Relaxed structures from a DFT study of atomic Al adsorbed on Mo(110) precovered with 14.3 Al per nm²

They can include metastable forms and reference structures, such as a clean host or a free molecule. Learned potentials proposed many of the starting structures, and made any amorphous part.

A slab (Al25Mo100), relaxed in rev-vdW-DF2 with the first 50 atoms held:
125
Lattice="13.6343 0 0 -4.5448 12.8545 0 0 0 22.5" pbc="T T F"
Mo 0 0 6
Mo 2.727 0 6
Mo 5.454 0 6
Mo 8.181 0 6
Mo 10.907 0 6
Mo -0.909 2.571 6
Mo 1.818 2.571 6
Mo 4.545 2.571 6
Mo 7.272 2.571 6
Mo 9.998 2.571 6
Mo -1.818 5.142 6
Mo 0.909 5.142 6
Mo 3.636 5.142 6
Mo 6.363 5.142 6
Mo 9.089 5.142 6
Mo -2.727 7.713 6
Mo 0 7.713 6
Mo 2.727 7.713 6
Mo 5.454 7.713 6
Mo 8.181 7.713 6
Mo -3.636 10.284 6
Mo -0.909 10.284 6
Mo 1.818 10.284 6
Mo 4.545 10.284 6
Mo 7.272 10.284 6
Mo 0.909 1.286 8.226
Mo 3.636 1.286 8.226
Mo 6.363 1.286 8.226
Mo 9.089 1.286 8.226
Mo 11.816 1.286 8.226
Mo 0 3.856 8.226
Mo 2.727 3.856 8.226
Mo 5.454 3.856 8.226
Mo 8.181 3.856 8.226
Mo 10.907 3.856 8.226
Mo -0.909 6.427 8.226
Mo 1.818 6.427 8.226
Mo 4.545 6.427 8.226
Mo 7.272 6.427 8.226
Mo 9.999 6.427 8.226
Mo -1.818 8.998 8.226
Mo 0.909 8.998 8.226
Mo 3.636 8.998 8.226
Mo 6.363 8.998 8.226
Mo 9.089 8.998 8.226
Mo -2.727 11.569 8.226
Mo 0 11.569 8.226
Mo 2.727 11.569 8.226
Mo 5.454 11.569 8.226
Mo 8.181 11.569 8.226
Mo 2.724 0.002 10.445
Mo 5.45 0.002 10.445
Mo 8.177 0.002 10.445
Mo 10.904 0.002 10.445
Mo 13.631 0.002 10.445
Mo 1.815 2.573 10.445
Mo 4.541 2.573 10.444
Mo 7.268 2.573 10.444
Mo 9.995 2.573 10.444
Mo 12.722 2.573 10.444
Mo 0.906 5.144 10.445
Mo 3.632 5.144 10.444
Mo 6.36 5.144 10.445
Mo 9.086 5.144 10.444
Mo 11.813 5.144 10.444
Mo -0.003 7.714 10.445
Mo 2.724 7.715 10.444
Mo 5.45 7.715 10.445
Mo 8.177 7.715 10.445
Mo 10.904 7.715 10.445
Mo -0.912 10.286 10.445
Mo 1.815 10.286 10.444
Mo 4.542 10.286 10.444
Mo 7.268 10.286 10.444
Mo 9.995 10.286 10.444
Mo 0.904 1.288 12.655
Mo 3.631 1.288 12.655
Mo 6.358 1.289 12.655
Mo 9.085 1.289 12.656
Mo 11.812 1.289 12.655
Mo -0.005 3.859 12.655
Mo 2.721 3.859 12.655
Mo 5.448 3.86 12.654
Mo 8.175 3.859 12.655
Mo 10.902 3.86 12.654
Mo -0.913 6.43 12.656
Mo 1.814 6.43 12.656
Mo 4.54 6.431 12.655
Mo 7.267 6.431 12.656
Mo 9.994 6.431 12.655
Mo -1.823 9.001 12.655
Mo 0.904 9.001 12.655
Mo 3.63 9.002 12.654
Mo 6.357 9.001 12.655
Mo 9.084 9.002 12.654
Mo -2.732 11.572 12.655
Mo -0.005 11.572 12.656
Mo 2.722 11.573 12.655
Mo 5.449 11.572 12.656
Mo 8.176 11.573 12.655
Al -0.499 2.282 14.886
Al 2.228 2.282 14.886
Al 4.955 2.284 14.885
Al 7.682 2.281 14.887
Al 10.409 2.284 14.886
Al 6.768 4.849 14.885
Al -1.412 4.851 14.885
Al 1.314 4.851 14.885
Al 4.042 4.853 14.884
Al 9.495 4.853 14.884
Al -2.315 7.424 14.887
Al 0.411 7.424 14.887
Al 3.138 7.427 14.886
Al 5.865 7.423 14.888
Al 8.592 7.427 14.886
Al -3.229 9.993 14.885
Al -0.503 9.993 14.885
Al 2.225 9.995 14.883
Al 4.951 9.992 14.885
Al 7.678 9.995 14.884
Al -4.136 12.565 14.886
Al -1.409 12.565 14.886
Al 1.318 12.567 14.885
Al 4.045 12.564 14.887
Al 6.772 12.568 14.886

A slab (Al26Mo100), relaxed in rev-vdW-DF2 with the first 50 atoms held:
126
Lattice="13.6343 0 0 -4.5448 12.8545 0 0 0 25" pbc="T T F"
Mo 0 0 6
Mo 2.727 0 6
Mo 5.454 0 6
Mo 8.181 0 6
Mo 10.907 0 6
Mo -0.909 2.571 6
Mo 1.818 2.571 6
Mo 4.545 2.571 6
Mo 7.272 2.571 6
Mo 9.998 2.571 6
Mo -1.818 5.142 6
Mo 0.909 5.142 6
Mo 3.636 5.142 6
Mo 6.363 5.142 6
Mo 9.089 5.142 6
Mo -2.727 7.713 6
Mo 0 7.713 6
Mo 2.727 7.713 6
Mo 5.454 7.713 6
Mo 8.181 7.713 6
Mo -3.636 10.284 6
Mo -0.909 10.284 6
Mo 1.818 10.284 6
Mo 4.545 10.284 6
Mo 7.272 10.284 6
Mo 0.909 1.286 8.226
Mo 3.636 1.286 8.226
Mo 6.363 1.286 8.226
Mo 9.089 1.286 8.226
Mo 11.816 1.286 8.226
Mo 0 3.856 8.226
Mo 2.727 3.856 8.226
Mo 5.454 3.856 8.226
Mo 8.181 3.856 8.226
Mo 10.907 3.856 8.226
Mo -0.909 6.427 8.226
Mo 1.818 6.427 8.226
Mo 4.545 6.427 8.226
Mo 7.272 6.427 8.226
Mo 9.999 6.427 8.226
Mo -1.818 8.998 8.226
Mo 0.909 8.998 8.226
Mo 3.636 8.998 8.226
Mo 6.363 8.998 8.226
Mo 9.089 8.998 8.226
Mo -2.727 11.569 8.226
Mo 0 11.569 8.226
Mo 2.727 11.569 8.226
Mo 5.454 11.569 8.226
Mo 8.181 11.569 8.226
Mo 2.717 0.012 10.444
Mo 5.448 0.007 10.44
Mo 8.182 0.004 10.445
Mo 1.814 2.579 10.448
Mo 4.547 2.573 10.443
Mo 7.279 2.565 10.449
Mo 6.361 5.143 10.434
Mo 9.097 5.136 10.449
Mo 11.813 5.139 10.445
Mo 0.905 5.156 10.429
Mo 3.634 5.151 10.433
Mo -0.006 7.726 10.433
Mo 2.72 7.718 10.438
Mo 5.444 7.711 10.433
Mo 8.179 7.71 10.443
Mo 10.899 7.716 10.44
Mo -0.924 10.294 10.437
Mo 1.803 10.285 10.433
Mo 4.53 10.283 10.429
Mo 7.262 10.285 10.448
Mo 9.984 10.289 10.444
Mo 10.912 0.002 10.471
Mo 13.622 0.009 10.467
Mo 10.014 2.56 10.477
Mo 12.725 2.566 10.471
Mo 0.006 3.896 12.638
Mo 2.735 3.886 12.619
Mo 5.458 3.862 12.637
Mo 8.187 3.852 12.643
Mo 1.806 6.438 12.649
Mo 7.268 6.421 12.637
Mo -0.918 6.465 12.618
Mo -1.843 9.028 12.637
Mo 3.622 9.006 12.649
Mo 6.338 8.981 12.619
Mo -2.764 11.595 12.639
Mo -0.036 11.583 12.637
Mo 2.688 11.565 12.618
Mo 5.418 11.55 12.638
Mo 0.949 1.317 12.691
Mo 3.662 1.311 12.658
Mo 6.378 1.287 12.666
Mo 9.109 1.274 12.695
Mo 10.925 3.842 12.695
Mo 4.535 6.434 12.651
Mo 10.002 6.413 12.666
Mo 0.892 9.011 12.651
Mo 9.074 8.965 12.658
Mo 8.164 11.521 12.691
Mo 11.862 1.253 12.795
Al -1.432 5.04 14.829
Al 3.861 12.525 14.829
Al 5.056 2.334 14.908
Al 7.765 2.315 14.903
Al 2.36 2.385 14.893
Al -0.352 2.553 14.903
Al 4.036 4.849 14.864
Al 9.495 4.762 14.903
Al 1.316 4.883 14.879
Al 6.77 4.854 14.86
Al 8.575 7.31 14.908
Al 0.364 7.438 14.876
Al 3.116 7.438 14.878
Al 5.863 7.433 14.864
Al -2.36 7.571 14.851
Al 7.628 9.835 14.893
Al -0.553 10.032 14.879
Al 2.198 10.032 14.876
Al 4.924 9.987 14.879
Al -3.312 10.135 14.85
Al 6.566 12.336 14.904
Al -1.57 12.599 14.85
Al 1.165 12.556 14.851
Al -4.329 12.702 14.893
Al 10.489 2.224 15.002
Al 12.185 1.025 16.685

A slab (Al25Mo100), relaxed in rev-vdW-DF2 with the first 50 atoms held:
125
Lattice="13.6343 0 0 -4.5448 12.8545 0 0 0 25" pbc="T T F"
Mo 0 0 6
Mo 2.727 0 6
Mo 5.454 0 6
Mo 8.181 0 6
Mo 10.907 0 6
Mo -0.909 2.571 6
Mo 1.818 2.571 6
Mo 4.545 2.571 6
Mo 7.272 2.571 6
Mo 9.998 2.571 6
Mo -1.818 5.142 6
Mo 0.909 5.142 6
Mo 3.636 5.142 6
Mo 6.363 5.142 6
Mo 9.089 5.142 6
Mo -2.727 7.713 6
Mo 0 7.713 6
Mo 2.727 7.713 6
Mo 5.454 7.713 6
Mo 8.181 7.713 6
Mo -3.636 10.284 6
Mo -0.909 10.284 6
Mo 1.818 10.284 6
Mo 4.545 10.284 6
Mo 7.272 10.284 6
Mo 0.909 1.286 8.226
Mo 3.636 1.286 8.226
Mo 6.363 1.286 8.226
Mo 9.089 1.286 8.226
Mo 11.816 1.286 8.226
Mo 0 3.856 8.226
Mo 2.727 3.856 8.226
Mo 5.454 3.856 8.226
Mo 8.181 3.856 8.226
Mo 10.907 3.856 8.226
Mo -0.909 6.427 8.226
Mo 1.818 6.427 8.226
Mo 4.545 6.427 8.226
Mo 7.272 6.427 8.226
Mo 9.999 6.427 8.226
Mo -1.818 8.998 8.226
Mo 0.909 8.998 8.226
Mo 3.636 8.998 8.226
Mo 6.363 8.998 8.226
Mo 9.089 8.998 8.226
Mo -2.727 11.569 8.226
Mo 0 11.569 8.226
Mo 2.727 11.569 8.226
Mo 5.454 11.569 8.226
Mo 8.181 11.569 8.226
Mo 2.723 0.003 10.444
Mo 5.45 0.003 10.445
Mo 8.176 0.003 10.443
Mo 10.904 0.004 10.444
Mo 13.63 0.003 10.443
Mo 1.814 2.574 10.445
Mo 4.541 2.573 10.447
Mo 7.267 2.573 10.445
Mo 9.995 2.574 10.446
Mo 12.721 2.573 10.444
Mo 0.905 5.145 10.443
Mo 3.632 5.145 10.444
Mo 6.358 5.145 10.443
Mo 9.086 5.145 10.445
Mo 11.812 5.145 10.443
Mo -0.004 7.716 10.445
Mo 2.723 7.716 10.445
Mo 5.449 7.715 10.444
Mo 8.177 7.716 10.447
Mo 10.903 7.715 10.445
Mo -0.913 10.287 10.444
Mo 1.814 10.287 10.445
Mo 4.54 10.286 10.443
Mo 7.268 10.287 10.445
Mo 9.994 10.287 10.444
Mo 0.904 1.291 12.654
Mo 3.631 1.289 12.657
Mo 6.358 1.29 12.656
Mo 9.085 1.29 12.655
Mo 11.812 1.288 12.657
Mo -0.005 3.861 12.652
Mo 2.721 3.86 12.655
Mo 5.447 3.86 12.655
Mo 8.175 3.86 12.654
Mo 10.902 3.859 12.655
Mo -0.914 6.432 12.653
Mo 1.812 6.431 12.655
Mo 4.538 6.432 12.655
Mo 7.266 6.432 12.654
Mo 9.992 6.431 12.656
Mo -1.823 9.003 12.654
Mo 0.904 9.002 12.656
Mo 3.63 9.002 12.655
Mo 6.358 9.003 12.655
Mo 9.084 9.002 12.657
Mo -2.733 11.574 12.652
Mo -0.006 11.572 12.654
Mo 2.72 11.573 12.653
Mo 5.448 11.573 12.652
Mo 8.174 11.572 12.654
Al -0.496 2.296 14.885
Al 2.229 2.282 14.891
Al 4.957 2.288 14.889
Al 7.684 2.289 14.887
Al 10.411 2.28 14.893
Al 1.311 4.849 14.885
Al 9.493 4.848 14.887
Al -1.414 4.862 14.881
Al 4.038 4.855 14.884
Al 6.765 4.857 14.882
Al -2.322 7.433 14.883
Al 0.404 7.42 14.888
Al 3.132 7.427 14.885
Al 5.859 7.429 14.884
Al 8.585 7.418 14.889
Al -3.225 10.007 14.885
Al -0.499 9.994 14.889
Al 2.229 10 14.888
Al 4.955 10.002 14.885
Al 7.681 9.993 14.891
Al -4.147 12.573 14.88
Al -1.421 12.56 14.885
Al 1.308 12.566 14.883
Al 4.034 12.567 14.881
Al 6.76 12.557 14.885
